[r²SCAN] NbSnPb (#9): average nearest-neighbor distance around Sn (CN = 15) = 3.424 Å, average nearest-neighbor distance around Pb (CN = 15) = 3.426 Å